[r2SCAN] Ru_Al substitutional defect at the Σ7 (321)[1̄11] symmetric tilt GB in NiAl (CsCl type), solute concentration at the boundary of 1 atom/0.92 nm² (remark: not checked against measurements): E_seg at the most stable segregation site, relative to a substitutional site in bulk NiAl (negative if bound) = -0.62 eV